Compound, Symmetry, Case, Functional, Remark, Result
Rh2ZnSi, "P4/mmm, No. 123", keeping the Rh2ZnAl lattice, WC, -, density of states within about 0.2 eV of the Fermi level 0.359 states/eV per atom; mean Fermi velocity 4.728 10⁵ m/s
BaCu3Si, "R3m, No. 160", -, LDA, -, density of states within about 0.2 eV of the Fermi level 0.318 states/eV per atom
BaLuB2O6, "R-3, No. 148", -, OFR2, -, density of states within about 0.2 eV of the Fermi level 0.786 states/eV per atom
BaPdP, "P6_3/mmc, No. 194", -, r2SCAN, doubtful, density of states within about 0.2 eV of the Fermi level 0.605 states/eV per atom
TiAl7, P2/m, -, LDA, doubtful, density of states within about 0.2 eV of the Fermi level 0.505 states/eV per atom
TiIr2Ga, "Fm-3m, No. 225", -, HSE12, -, density of states within about 0.2 eV of the Fermi level 0.724 states/eV per atom; mean Fermi velocity 2.924 10⁵ m/s
V4TiC4, "I4/m, No. 87", -, r2SCAN, -, density of states within about 0.2 eV of the Fermi level 0.552 states/eV per atom
AlZr, "P4/nmm, No. 129", -, SCAN+rVV10, -, density of states within about 0.2 eV of the Fermi level 0.863 states/eV per atom; mean Fermi velocity 3.793 10⁵ m/s
InAl3NSb3, "R3m, No. 160", -, r2SCAN+rVV10, -, density of states within about 0.2 eV of the Fermi level 0.101 states/eV per atom
ScZrPSe, R3m, -, r2SCAN, -, "density of states within about 0.2 eV of the Fermi level 0.291 states/eV per atom; mean Fermi velocity 3.319 10⁵ m/s; Drude plasma energy (mean over directions) 2.145 eV; Drude plasma energy (in the basal plane) 2.429 eV; Drude plasma energy (along c) 1.415 eV; resistivity times mean free path, ρλ (mean over directions) 44.02 10⁻¹⁶ Ω m²"
Zr3S4Te2, P-3m1, +1% biaxial strain in the (0001) plane, rVV10, -, "density of states within about 0.2 eV of the Fermi level 0.270 states/eV per atom; energy relative to the unstrained cell 1.808 meV/atom; mean in-plane stress, positive in tension 1.182 GPa"
RuCu3, P-6m2, -, vdW-DF-C09, -, density of states within about 0.2 eV of the Fermi level 0.758 states/eV per atom
Sc2SbTe, "P-6m2, No. 187", keeping the Sc2SbSe lattice, LDA, -, density of states within about 0.2 eV of the Fermi level 0.496 states/eV per atom; mean Fermi velocity 4.538 10⁵ m/s
Y2RuNiZn, "Imm2, No. 44", -, PBEsol+SOC, -, density of states within about 0.2 eV of the Fermi level 0.665 states/eV per atom
W2Ru2CN, "Pm, No. 6", -, HSE06, -, density of states within about 0.2 eV of the Fermi level 0.277 states/eV per atom
Ti4V, "I4/m, No. 87", -, PBEsol, -, density of states within about 0.2 eV of the Fermi level 1.897 states/eV per atom